Computed values

When RuO2 (space group Pa-3) is calculated with DFT-r2SCAN, the E_form is -1.2 eV/atom. In experiments on RuO2 (P42/mnm), the formation enthalpy is -72.8 kcal/mol, or -1.05 eV/atom (298 K).
We ran r2SCAN+rVV10 on Ga_Zn in Ni9ZnSb2 (space group P4/mmm) (substituted fraction x = 1/4) and found that its N(E) within ~0.4 eV of EF is 0.601 states/eV per atom, its spin polarization around the Fermi energy is -16.30 %, its net spin magnetic moment per cell is 3.053 μ_B and its largest local spin magnetic moment μ_spin is 0.418 μ_B.
When Na2Cu2ZrS4 (space group C2/m) is calculated with mBEEF, the theoretical E_gap is 0.3 eV.
We ran DFT-r2SCAN on the (010) surface of Cs2In2As2O (space group C2/m) (6.5 Å film) and found that its surface energy is 0.5 J m⁻².
We ran DFT-HSE06 on Au_In⁰ in AuAgIn4 (space group P4/mmm) (24-site supercell) and found that its N(E) within ~0.4 eV of EF is 0.321 states/eV per atom.
When CaOCl (space group C2/m) is calculated with r2SCAN+D3(BJ)-ATM, the E_form is -2.5 eV/atom.
When the (010) surface of Ni2MoGe3 (space group Pmc21) (8.8 Å film) is calculated with DFT-r2SCAN, the WF is 4.2 eV.
We ran DFT-PBEsol on Rh2Pt3 (space group I4/mmm) (remark: without LO-TO splitting) and found that its highest optical phonon frequency at Γ is 220 cm^-1.
We ran DFT-r2SCAN on the (110) surface plane of MgNb2Rh3 (space group P4/mmm) (6.2-Å-thick slab) and found that its WF is 4.5 eV.
We ran DFT-r2SCAN on Li substituting for Ta in KTaO3 (space group Pm-3m) (1 in 8) and found that its substitutional energy is 13.7 eV.
We ran DFT (LDA) on Bi_Sn in Ca6SnO8 (space group Fm-3m) (substituted fraction x = 1/4) and found that its net spin magnetic moment per cell is 0.999 μ_B and its largest local spin magnetic moment μ_spin is 0.155 μ_B.
When the (110) surface plane of Sc3Zn2Ga (space group P4/mmm) (4.7-Å-thick slab) is calculated with SevenNet-l3i5 (machine-learned potential), the surface energy is 0.9 J m⁻².